Calculated properties

Bis(ethylcyclopentadienyl)ruthenium adsorbed on a full inhibitor layer of phenol (bound by phenol + OH* → C6H5O* + H2O; 4.1 per nm²), less one molecule per cell, on amorphous SiO2 with 4.1×10¹⁴ OH/cm² (1.45 nm² surface unit cell, gas-phase pressure of 10 Pa) was studied in transition-state theory on optB88-vdW//r2SCAN+rVV10 (remark: not checked against measurements; one patch of a glass that a learned potential made; the slab has a lower form; with estimated vibrations), where its log10 of the equilibrium fractional coverage by the intact molecule, ignoring reactions (250 °C) equals -4.3.

Within transition-state theory on r2SCAN+rVV10, (ethylcyclopentadienyl)(pyrrolyl)ruthenium adsorbed on a full inhibitor layer of butanethiol (bound by BuSH → C4H9S* + ½ H2; 5.6 per nm²), less one molecule per cell, on clean TiN(100) surface (1.78 nm² surface unit cell, gas-phase pressure of 10 Pa) (remark: not checked against measurements; the reference layer relaxed to a lower form; with estimated vibrations) is found to have a log10 of the equilibrium fractional coverage by the intact molecule, ignoring reactions (250 °C) of -9.5.

H2O adsorbed on a full inhibitor layer of trimethoxy(phenyl)silane (bound by SiPh(OMe)3 + H* → SiC8H11O2* + CH4O; 2.5 per nm²) on amorphous HfO2 with 6.7×10¹⁴ OH/cm² (1.19 nm² surface unit cell, gas-phase pressure of 10 Pa) was studied in transition-state theory on r2SCAN+rVV10 (remark: this method missed its lab check on layers' densities and losses; one patch of a glass that a learned potential made), where its log10 of the equilibrium fractional coverage by the intact molecule, ignoring reactions (250 °C) equals -5.1.

Tetrakis(dimethylamido)hafnium adsorbed on a full inhibitor layer of aniline (bound by aniline → C6H6N* + ½ H2; 3.3 per nm²) on bare Ru(10-10) (0.92 nm² cell, gas at 10 Pa) was studied in transition-state theory on optB88-vdW//r2SCAN+rVV10 (remark: not checked against measurements; crowded by its periodic images; its electronic state is in doubt; r2SCAN+rVV10's magnetism here may be an artefact; with estimated vibrations), where its log10 of the equilibrium fractional coverage by the intact molecule, ignoring reactions (250 °C) equals -4.2.

Bis(diethylamino)silane adsorbed on a full inhibitor layer of butanethiol (bound by BuSH → C4H9S* + ½ H2; 6.1 per nm²), less one molecule per cell, on clean W(110) (1.48 nm² surface unit cell, gas-phase pressure of 10 Pa) was studied in transition-state theory on optB88-vdW//r2SCAN+rVV10 (remark: not checked against measurements; the reference layer relaxed to a lower form; with estimated vibrations), where its log10 of the equilibrium fractional coverage by the intact molecule, ignoring reactions (250 °C) equals -7.5.

H2 adsorbed on a full inhibitor layer of butyl(dimethylamino)dimethylsilane (bound by SiMe2(nBu)(NMe2) + H* → SiC6H15* + C2H7N; 2.7 per nm²) on amorphous Al2O3 with 7.2×10¹⁴ OH/cm² (1.11 nm² surface unit cell, gas-phase pressure of 10 Pa) was studied in transition-state theory on ωB97M-V//r2SCAN+rVV10 (remark: r2SCAN+rVV10 missed its lab check on layers' densities and losses; one patch of a glass that a learned potential made; the slab has a lower form), where its log10 of the equilibrium fractional coverage by the intact molecule, ignoring reactions (250 °C) equals -8.7.

Within transition-state theory on r2SCAN+rVV10, tricarbonyl(trimethylenemethane)ruthenium adsorbed on a full inhibitor layer of bis(dimethylamino)dimethylsilane (bound by SiMe2(NMe2)2 + H* → SiC4H12N* + C2H7N; 2.0 per nm²), less one molecule per cell, on amorphous MoO3 with 4.1 OH per nm² (a model of molybdenum's native oxide) (1.46 nm² cell, gas at 10 Pa) (remark: not checked against measurements; one patch of a glass that a learned potential made; the reference layer relaxed to a lower form; with estimated vibrations) is found to have a log10 of the equilibrium fractional coverage by the intact molecule, ignoring reactions (250 °C) of -6.1.

Bis(ethylbenzene)molybdenum adsorbed on β-Si3N4(0001) with mixed OH/NH termination (6.0 and 6.0 groups per nm², respectively) (1.50 nm² surface unit cell, gas-phase pressure of 10 Pa) was studied in transition-state theory on HSE06-D3(BJ)//r2SCAN+rVV10 (remark: not checked against measurements; the slab has a lower form), where its log10 of the equilibrium fractional coverage by the intact molecule, ignoring reactions (250 °C) equals -5.7.

Within transition-state theory on rev-vdW-DF2//r2SCAN+rVV10, Si3H8 adsorbed on chlorine-passivated Si0.5Ge0.5(100)-(2×1) surface with a single Cl on every dimer atom (1.22 nm² surface unit cell, gas-phase pressure of 10 Pa) (remark: not checked against measurements; one random arrangement of the alloy) is found to have a log10 of the equilibrium fractional coverage by the intact molecule, ignoring reactions (250 °C) of -9.8.

Tricarbonyl(trimethylenemethane)ruthenium adsorbed on a full inhibitor layer of 2,2,6,6-tetramethyl-3,5-heptanedione (enol) (bound by Hthd → C11H19O2* + ½ H2; 1.3 per nm²), less one molecule per cell, on bare Cu(111) (1.48 nm² cell, gas at 10 Pa) was studied in transition-state theory on optB88-vdW//r2SCAN+rVV10 (remark: not checked against measurements; the inhibitors move aside, over an unknown barrier; with estimated vibrations), where its log10 of the equilibrium fractional coverage by the intact molecule, ignoring reactions (250 °C) equals -6.7.